Computed values

Compound; Symmetry; Case; experimental value; Theory; Remark; Result
Ba2AgB2O6; C2/m; Ge at the B position (Ge_B), 1 in 6; -; DFT (PBEsol); doubtful: the average over energy may be far from the value at the Fermi level itself, and can even change the other way; average DOS within approximately ±0.4 eV of the Fermi level 0.127 states/eV per atom
Al2Se3; P3m1; -; Al2Se3 (defect wurtzite, P63mc): band gap = 3.1 eV (300 K); r2SCAN+rVV10; -; calculated Eg^dir 2.256 eV
Cd7Se2Te5; R3m; neutral H interstitial, 42-atom cell; -; DFT (PBEsol); doubtful: the moment doesn't fit the electron count, so bands are partly filled on this k-mesh; "M_tot per cell 0.556 μ_B; maximum local spin moment 0.037 μ_B"
InAl5As3Sb3; P3m1; Ge at the Sb position (Ge_Sb) (site 3 of 3), 1 in 9; -; DFT-LDA; doubtful; substitution energy E_sub 0.53 eV
NaTlO2; I41/amd; (1 0 1) slab, 8.5 Å film; -; DFT (PBEsol); -; calculated energy band gap 1.08 eV
Ti3RuZn2; P4/mmm; (1 0 1) slab, 8.8 Å film; -; HISS; -; WF 3.78 eV
HfZrCN; P4mm; neutral Hf vacancy (V_Hf) (next to 4 C and 2 N), 48-atom cell; -; hybrid DFT (HSE06); -; average DOS within approximately ±0.4 eV of the Fermi level 0.177 states/eV per atom
ZrS2; Fd-3m; (0 0 1) slab, 10.3 Å film; -; r2SCAN+SOC; doubtful: it includes the strain energy of another functional's geometry; specific surface energy 0.55 J m⁻²
Cd2Sn2As3P; Fmm2; -; -; MS-PBEl; -; atomic volume 28.0 Å³ per atom
MgPd3P; -; (010) film, about 8 Å thick (on the ordered crystal's own axes), with Li for the outermost Mg; -; HISS+SOC; -; WF 4.41 eV
W2MoReS8; Imm2; Bi at the W position (Bi_W), 1 in 4; -; r2SCAN+rVV10; -; "lattice parameter a 3.316 angstrom; b 24.21 angstrom; cell length c 5.664 angstrom; avg. dopant–NN distance (6 neighbors) 2.619 angstrom; volume change per atom 5.019 %"
ZrPt2Se5Te; Cm; 2D sheet, 1 layer; -; rVV10; -; cleavage energy Ecl 0.41 J m⁻²
Sc2PBi; R3m; neutral Bi interstitial, 28-atom cell, from the pure elements; -; DFT (PBEsol); -; formation energy E_f 1.38 eV
Mg4IrCu2; R-3m; (0001) slab, 7.0 Å film; -; DFT (PBEsol); -; WF 3.33 eV
HfZr3Ti2N4; Cm; -; -; DFT (PBEsol); -; "average DOS within approximately ±0.4 eV of the Fermi level 0.456 states/eV per atom; energy of mixing ΔE_mix (reference states: Zr2TiN2 and Hf2TiN2, both in space group C2/m) -0.513 meV/atom"
NbPtGe; P21/m; -; -; r2SCAN+SOC; -; average DOS within approximately ±0.4 eV of the Fermi level 0.477 states/eV per atom
V2CS; R-3m; (11-20) slab, 7.6 Å film; -; hybrid DFT (HSE06); doubtful: it includes the strain energy of another functional's geometry; specific surface energy 2.16 J m⁻²
TaRh; P4/nmm; neutral O interstitial defect (O_i), 32-atom cell; -; vdW-DF3-opt1; -; average DOS within approximately ±0.4 eV of the Fermi level 0.804 states/eV per atom
ZrMo3S8; P-6m2; W at the Mo position (W_Mo) (site 2 of 2), 1 in 9; -; SOGGA11; -; average DOS within approximately ±0.4 eV of the Fermi level 0.138 states/eV per atom
BaRh4Sn6; I-42m; -; -; hybrid DFT (HSE06); doubtful: it includes the strain energy of another functional's geometry; heat of formation -0.70 eV atom⁻¹
Sr2MgAg; P4/mmm; Sn at the Mg position (Sn_Mg), 1 in 8; -; DFT (r2SCAN); -; average DOS within approximately ±0.4 eV of the Fermi level 0.739 states/eV per atom
ordered Sr0.5Ca0.5Se0.5S1.5; Aem2; -; -; hybrid DFT (HSE06); -; heat of formation -1.46 eV atom⁻¹
zircon-type TmVO4; -; (1 0 0) slab, 7.1 Å film; -; DFT (PBEsol); -; specific surface energy 0.54 J m⁻²
YNi2Ga; -; (11-20) film, about 12 Å thick (on the ordered crystal's own axes); -; DFT (PBEsol); -; average DOS within approximately ±0.2 eV of the Fermi level 0.705 states/eV per atom